{"compound": "YCuS₂", "space_group": "Pnma", "system": "(100) facet, top layer CuS, then Y, from the bulk band edges", "method": "DFT-r2SCAN", "ionization potential [eV]": 6.13}
{"compound": "AlVO₄", "space_group": "P-1", "system": "(001) facet, top layer 3 O, then Al, from the bulk band edges", "method": "DFT-HSE06", "ionization potential [eV]": 8.84}